harmonic transition-state theory on RPBE//rev-vdW-DF2 run on reaction AlH(acac)* → AlH* + acac* on Al-terminated θ-CuAl2(001), acac: acetylacetonate (remark: the surface itself rearranges) finished: 200 °C forward rate constant, log10(k/s⁻¹) = 4.9, 300 °C forward rate constant, log10(k/s⁻¹) = 6.4, 400 °C forward rate constant, log10(k/s⁻¹) = 7.4, log10 k_b (s⁻¹ per site, unit coverages) at 300 °C = 7.5
harmonic transition-state theory on RPBE//rev-vdW-DF2 run on *CH3C(CH)CH → *CH3CCH + *CH on the Si-terminated (110) facet of Mo3Si finished: 200 °C forward rate constant, log10(k/s⁻¹) = -0.5, 300 °C forward rate constant, log10(k/s⁻¹) = 1.8, 400 °C forward rate constant, log10(k/s⁻¹) = 3.3, log10 k_b (s⁻¹ per site, unit coverages) at 300 °C = 8.4
harmonic transition-state theory on r²SCAN+rVV10//rev-vdW-DF2 run on reaction Ti(N(CH3)2)(Cp)* → Ti(N(CH3)2)* + (Cp)* on Si/Ti-terminated C54-TiSi2(131) (axes a < b < c) (remark: the same calculation in rev-vdW-DF2 missed its lab check on barriers; a much lower path may exist; the saddle is mainly another motion than the bond's breaking) finished: 200 °C forward rate constant, log10(k/s⁻¹) = -9.9, 300 °C forward rate constant, log10(k/s⁻¹) = -5.7, 400 °C forward rate constant, log10(k/s⁻¹) = -2.8, log10 k_b (s⁻¹ per site, unit coverages) at 300 °C = 2.8
harmonic transition-state theory on rev-vdW-DF2 run on the reaction CCO* → C2* + O* on Mo(111) (remark: this method missed its lab check on barriers) finished: 200 °C forward rate constant, log10(k/s⁻¹) = 6.5, 300 °C forward rate constant, log10(k/s⁻¹) = 7.6, 400 °C forward rate constant, log10(k/s⁻¹) = 8.5, log10 k_b (s⁻¹ per site, unit coverages) at 300 °C = -2.5
harmonic transition-state theory on RPBE//rev-vdW-DF2 run on CH3CNHC(ads) → CH3CNC(ads) + H(ads) on the Ru(0001) surface finished: 200 °C forward rate constant, log10(k/s⁻¹) = 3.0, 300 °C forward rate constant, log10(k/s⁻¹) = 4.8, 400 °C forward rate constant, log10(k/s⁻¹) = 6.1, log10 k_b (s⁻¹ per site, unit coverages) at 300 °C = 2.4
harmonic transition-state theory on RPBE//rev-vdW-DF2 run on reaction Hf(N(CH3)2)2N* → Hf(N(CH3)2)N* + N(CH3)2* on Hf/N-terminated HfN(100) (remark: the saddle has no imaginary mode on a rigid slab; the program warned about an electronic state) finished: 200 °C forward rate constant, log10(k/s⁻¹) = -1.8, 300 °C forward rate constant, log10(k/s⁻¹) = 0.8, 400 °C forward rate constant, log10(k/s⁻¹) = 2.6
harmonic transition-state theory on RPBE//rev-vdW-DF2 run on *CH2NCHC(CH2)O + *O → *CH2C(O)CHNCH + *OH on Cu(111) finished: log10 of the site-normalized forward rate constant in s⁻¹ at unit coverages, 200 °C = 2.7, log10 of the site-normalized forward rate constant in s⁻¹ at unit coverages, 300 °C = 4.5, log10 of the site-normalized forward rate constant in s⁻¹ at unit coverages, 400 °C = 5.8, log10 k_b (s⁻¹ per site, unit coverages) at 300 °C = 4.8
harmonic transition-state theory on RPBE//rev-vdW-DF2 run on decomposition of surface-bound SiCl2I to SiClI* and Cl* on Ru/Si-terminated CsCl-type RuSi (110) (remark: the saddle has no imaginary mode on a rigid slab) finished: 200 °C forward rate constant, log10(k/s⁻¹) = 3.2, 300 °C forward rate constant, log10(k/s⁻¹) = 4.9, 400 °C forward rate constant, log10(k/s⁻¹) = 6.2, log10 k_b (s⁻¹ per site, unit coverages) at 300 °C = 10.2
harmonic transition-state theory on rev-vdW-DF2 run on the reaction CH2CH(CH2)O* → CH2CH(CH)O* + H* on Rh(211) (remark: this method missed its lab check on barriers) finished: 200 °C forward rate constant, log10(k/s⁻¹) = 10.8, 300 °C forward rate constant, log10(k/s⁻¹) = 11.2, 400 °C forward rate constant, log10(k/s⁻¹) = 11.4, log10 k_b (s⁻¹ per site, unit coverages) at 300 °C = 6.9
harmonic transition-state theory on r²SCAN+rVV10//rev-vdW-DF2 run on dissociation of adsorbed PO into adsorbed O and P on Al/Sc-terminated Al3Sc(111) (remark: the same calculation in rev-vdW-DF2 missed its lab check on barriers; the saddle has no imaginary mode on a rigid slab) finished: 200 °C forward rate constant, log10(k/s⁻¹) = 9.9, 300 °C forward rate constant, log10(k/s⁻¹) = 10.5, 400 °C forward rate constant, log10(k/s⁻¹) = 10.9, log10 k_b (s⁻¹ per site, unit coverages) at 300 °C = -10.2
harmonic transition-state theory on r²SCAN+rVV10//rev-vdW-DF2 run on the reaction Al(CH3CH(CH2)CH3)(Cp)* → Al(Cp)* + CH3CH(CH2)CH3* on Al/Ir-terminated IrAl(110) (remark: the same calculation in rev-vdW-DF2 missed its lab check on barriers; no saddle, as the path falls straight to the products) finished: 200 °C forward rate constant, log10(k/s⁻¹) = -1.1, 300 °C forward rate constant, log10(k/s⁻¹) = 1.5, 400 °C forward rate constant, log10(k/s⁻¹) = 3.4, log10 k_b (s⁻¹ per site, unit coverages) at 300 °C = 3.6
harmonic transition-state theory on optB88-vdW//rev-vdW-DF2 run on reaction MoF6* + H* → MoF5* + HF* on Si-terminated tetragonal MoSi2(112) precovered with 7.3 H per nm², slab area 1.24 × 10⁻¹⁴ cm² per cell (remark: the same calculation in rev-vdW-DF2 missed its lab check on clean surfaces' barriers; the surface itself rearranges; the layer rearranges into a higher form than its reference, and a lower one may exist; a ligand has nearly left the adsorbed molecule; a lower path, on which other bonds change too, may exist; may be too fast, as any rise to the separated fragments isn't counted) finished: log10 of the site-normalized forward rate constant in s⁻¹ at unit coverages, 200 °C = -10.0, log10 of the site-normalized forward rate constant in s⁻¹ at unit coverages, 300 °C = -5.8, log10 of the site-normalized forward rate constant in s⁻¹ at unit coverages, 400 °C = -2.9
harmonic transition-state theory on optB88-vdW//rev-vdW-DF2 run on the reaction AlH2(acac)* → AlH2* + acac* on Al/Ni-terminated NiAl(110), acac: acetylacetonate (remark: the same calculation in rev-vdW-DF2 missed its lab check on barriers) finished: 200 °C forward rate constant, log10(k/s⁻¹) = 0.0, 300 °C forward rate constant, log10(k/s⁻¹) = 2.3, 400 °C forward rate constant, log10(k/s⁻¹) = 3.9, log10 k_b (s⁻¹ per site, unit coverages) at 300 °C = 9.9, log10 of the fraction of gas-phase collisions with the surface that lead to reaction at 300 °C = -0.3
harmonic transition-state theory on optB88-vdW//rev-vdW-DF2 run on the reaction Rh(acac)2* → Rh(CH3C(O)CHC(CH2)O)(acac)* + H* on Si-terminated MnP-type RhSi(011) (axes b < a < c), acac: acetylacetonate (remark: the same calculation in rev-vdW-DF2 missed its lab check on barriers) finished: 200 °C forward rate constant, log10(k/s⁻¹) = 4.4, 300 °C forward rate constant, log10(k/s⁻¹) = 5.7, 400 °C forward rate constant, log10(k/s⁻¹) = 6.6, log10 k_b (s⁻¹ per site, unit coverages) at 300 °C = 8.6
harmonic transition-state theory on rev-vdW-DF2 run on reaction CoCl* → Co* + Cl* on Si-terminated CoSi2(111) precovered with 2.7 Co per nm², slab area 1.12 × 10⁻¹⁴ cm² per cell (remark: this method missed its lab check on clean surfaces' barriers; the program warned about an electronic state) finished: 200 °C forward rate constant, log10(k/s⁻¹) = 11.3, 300 °C forward rate constant, log10(k/s⁻¹) = 11.5, 400 °C forward rate constant, log10(k/s⁻¹) = 11.7, log10 k_b (s⁻¹ per site, unit coverages) at 300 °C = 12.3
harmonic transition-state theory on optB88-vdW//rev-vdW-DF2 run on the reaction CH3C(C)O* → CH3CO* + C* on Co(0001) (remark: the same calculation in rev-vdW-DF2 missed its lab check on barriers) finished: 200 °C forward rate constant, log10(k/s⁻¹) = 4.3, 300 °C forward rate constant, log10(k/s⁻¹) = 5.8, 400 °C forward rate constant, log10(k/s⁻¹) = 6.8, log10 k_b (s⁻¹ per site, unit coverages) at 300 °C = 8.8
harmonic transition-state theory on RPBE//rev-vdW-DF2 run on Ti(NH2)F3(ads) → Ti(NH)F3(ads) + H(ads) on TiN(100) with mixed N/Ti termination finished: 200 °C forward rate constant, log10(k/s⁻¹) = -1.6, 300 °C forward rate constant, log10(k/s⁻¹) = 0.9, 400 °C forward rate constant, log10(k/s⁻¹) = 2.6, log10 k_b (s⁻¹ per site, unit coverages) at 300 °C = 7.1
harmonic transition-state theory on RPBE//rev-vdW-DF2 run on Ta(HN(CH3)2)(NH)* → Ta(NH)* + HN(CH3)2* on the N-terminated ε-TaN(10-11) surface (remark: the barrier may be too low, as DFT didn't follow the whole path; the barrier may be far too high, as the path may not begin at the reactant's lowest pose) finished: 200 °C forward rate constant, log10(k/s⁻¹) = -0.1, 300 °C forward rate constant, log10(k/s⁻¹) = 2.2, 400 °C forward rate constant, log10(k/s⁻¹) = 3.8, log10 k_b (s⁻¹ per site, unit coverages) at 300 °C = 0.8
harmonic transition-state theory on optB88-vdW//rev-vdW-DF2 run on reaction Ir(MeCp)(cod)* → Ir(cyclo[CCH2CH2CHCHCH2CH2CH])(MeCp)* + H* on Ir(111) precovered with 1.2 (MeCp) per nm², 1.61 nm² cell, cod: 1,5-cyclooctadiene (remark: the same calculation in rev-vdW-DF2 missed its lab check on clean surfaces' barriers; the barrier may be too high, as the path starts above the reactants' lowest state; may be too fast, as any rise to the separated fragments isn't counted) finished: 200 °C forward rate constant, log10(k/s⁻¹) = 2.0, 300 °C forward rate constant, log10(k/s⁻¹) = 3.5, 400 °C forward rate constant, log10(k/s⁻¹) = 4.7
harmonic transition-state theory on r²SCAN+rVV10//rev-vdW-DF2 run on CHCHO* → HCO* + CH* on Pt(111) (remark: the same calculation in rev-vdW-DF2 missed its lab check on barriers) finished: 200 °C forward rate constant, log10(k/s⁻¹) = 5.3, 300 °C forward rate constant, log10(k/s⁻¹) = 6.7, 400 °C forward rate constant, log10(k/s⁻¹) = 7.6, log10 k_b (s⁻¹ per site, unit coverages) at 300 °C = -0.3
harmonic transition-state theory on RPBE//rev-vdW-DF2 run on loss of one F atom from adsorbed CH3F to the surface, forming CH3* and F*, on Si-terminated TaSi2(10-12) finished: 200 °C forward rate constant, log10(k/s⁻¹) = 3.8, 300 °C forward rate constant, log10(k/s⁻¹) = 5.2, 400 °C forward rate constant, log10(k/s⁻¹) = 6.3, log10 k_b (s⁻¹ per site, unit coverages) at 300 °C = -8.9, log10 of the fraction of gas-phase collisions with the surface that lead to reaction at 300 °C = -9.4
harmonic transition-state theory on RPBE//rev-vdW-DF2 run on formation of Al(CH3CH(CH2)CH3)Cl* and Cl* from Al(CH3CH(CH2)CH3)Cl2* on the Al3Ti(110) surface terminated by aluminum finished: 200 °C forward rate constant, log10(k/s⁻¹) = 11.0, 300 °C forward rate constant, log10(k/s⁻¹) = 11.3, 400 °C forward rate constant, log10(k/s⁻¹) = 11.5, log10 k_b (s⁻¹ per site, unit coverages) at 300 °C = 11.3, log10 of the fraction of gas-phase collisions with the surface that lead to reaction at 300 °C = -0.5
harmonic transition-state theory on RPBE//rev-vdW-DF2 run on Al(N(CH3)2)3(ad) + RhCl(PF3)2(ad) → Al(N(CH3)2)3Cl(ad) + Rh(PF3)2(ad) on RhAl(110) (Al/Rh-terminated) (remark: the saddle is only one stage's, and another may be higher; a much lower path may exist; DFT didn't follow the whole path) finished: log10 of the site-normalized forward rate constant in s⁻¹ at unit coverages, 200 °C = -17.6, log10 of the site-normalized forward rate constant in s⁻¹ at unit coverages, 300 °C = -12.5, log10 of the site-normalized forward rate constant in s⁻¹ at unit coverages, 400 °C = -8.9, log10 k_b (s⁻¹ per site, unit coverages) at 300 °C = -12.0
harmonic transition-state theory on r²SCAN+rVV10//rev-vdW-DF2 run on the reaction SiCl3CH3* → SiCl2CH3* + Cl* on Ni(111) (remark: the same calculation in rev-vdW-DF2 missed its lab check on barriers) finished: 200 °C forward rate constant, log10(k/s⁻¹) = 8.2, 300 °C forward rate constant, log10(k/s⁻¹) = 8.9, 400 °C forward rate constant, log10(k/s⁻¹) = 9.4, log10 k_b (s⁻¹ per site, unit coverages) at 300 °C = -6.4, log10 of the fraction of gas-phase collisions with the surface that lead to reaction at 300 °C = -2.0
harmonic transition-state theory on RPBE//rev-vdW-DF2 run on loss of one I atom from adsorbed AlCl2I to the surface, forming AlCl2* and I*, on Al-terminated Al3Ta(110) finished: 200 °C forward rate constant, log10(k/s⁻¹) = 9.3, 300 °C forward rate constant, log10(k/s⁻¹) = 9.9, 400 °C forward rate constant, log10(k/s⁻¹) = 10.4, log10 k_b (s⁻¹ per site, unit coverages) at 300 °C = 11.1, log10 of the fraction of gas-phase collisions with the surface that lead to reaction at 300 °C = 0.0
harmonic transition-state theory on rev-vdW-DF2 run on transfer of SiH from adsorbed cyclo[C(CH3)(SiH)CHCHCHCH] to the Si-terminated (011) face of PtSi (axis order b < a < c) to leave an adsorbed MeCp ligand (remark: this method missed its lab check on barriers) finished: 200 °C forward rate constant, log10(k/s⁻¹) = 7.3, 300 °C forward rate constant, log10(k/s⁻¹) = 8.4, 400 °C forward rate constant, log10(k/s⁻¹) = 9.2, log10 k_b (s⁻¹ per site, unit coverages) at 300 °C = 8.3
harmonic transition-state theory on RPBE//rev-vdW-DF2 run on CH2N(ads) → HCN(ads) + H(ads) on NiSi(111) with mixed Ni/Si termination finished: 200 °C forward rate constant, log10(k/s⁻¹) = 0.1, 300 °C forward rate constant, log10(k/s⁻¹) = 2.4, 400 °C forward rate constant, log10(k/s⁻¹) = 4.1, log10 k_b (s⁻¹ per site, unit coverages) at 300 °C = 2.2
harmonic transition-state theory on rev-vdW-DF2 run on the reaction N(CH3)2* + O* → CH3NCH2* + OH* on W(110) (remark: this method missed its lab check on barriers) finished: log10 of the site-normalized forward rate constant in s⁻¹ at unit coverages, 200 °C = -0.4, log10 of the site-normalized forward rate constant in s⁻¹ at unit coverages, 300 °C = 1.8, log10 of the site-normalized forward rate constant in s⁻¹ at unit coverages, 400 °C = 3.4, log10 k_b (s⁻¹ per site, unit coverages) at 300 °C = 4.8
harmonic transition-state theory on rev-vdW-DF2 run on CH3CHO(ads) → CH3CO(ads) + H(ads) on Ni-terminated δ-Ni2Si(100) (axes b < a < c) (remark: this method missed its lab check on barriers) finished: 200 °C forward rate constant, log10(k/s⁻¹) = 11.8, 300 °C forward rate constant, log10(k/s⁻¹) = 11.9, 400 °C forward rate constant, log10(k/s⁻¹) = 11.9, log10 k_b (s⁻¹ per site, unit coverages) at 300 °C = 9.3, log10 of the fraction of gas-phase collisions with the surface that lead to reaction at 300 °C = 0.0
harmonic transition-state theory on rev-vdW-DF2 run on reaction Zr(CH2)* → Zr* + CH2* on Si-terminated ZrSi2(021) (axes c < a < b) (remark: this method missed its lab check on barriers) finished: 200 °C forward rate constant, log10(k/s⁻¹) = 4.2, 300 °C forward rate constant, log10(k/s⁻¹) = 5.8, 400 °C forward rate constant, log10(k/s⁻¹) = 6.9, log10 k_b (s⁻¹ per site, unit coverages) at 300 °C = 5.4
harmonic transition-state theory on r²SCAN+rVV10//rev-vdW-DF2 run on conversion of Al(N(CH3)2)2* and TiBr4* to Al(N(CH3)2)2Br* and TiBr3* on aluminum-terminated γ-TiAl(110) (remark: the same calculation in rev-vdW-DF2 missed its lab check on barriers; the energy of spin polarization is rev-vdW-DF2's; the program warned about an electronic state; close to its periodic image, so may depend on the cell's size; a lower minimum lies just before the saddle; the slab's lower magnetic state isn't used) finished: log10 of the site-normalized forward rate constant in s⁻¹ at unit coverages, 200 °C = 9.3, log10 of the site-normalized forward rate constant in s⁻¹ at unit coverages, 300 °C = 9.9, log10 of the site-normalized forward rate constant in s⁻¹ at unit coverages, 400 °C = 10.3
harmonic transition-state theory on RPBE//rev-vdW-DF2 run on Ni(CH2CHCH2)2* + H* → Ni(CH2CHCH2)* + CH3CHCH2* on Si-terminated NiSi2(111) (remark: the saddle is only one stage's, and another may be higher; DFT didn't follow the whole path) finished: log10 of the site-normalized forward rate constant in s⁻¹ at unit coverages, 200 °C = 7.4, log10 of the site-normalized forward rate constant in s⁻¹ at unit coverages, 300 °C = 8.5, log10 of the site-normalized forward rate constant in s⁻¹ at unit coverages, 400 °C = 9.3, log10 k_b (s⁻¹ per site, unit coverages) at 300 °C = 2.2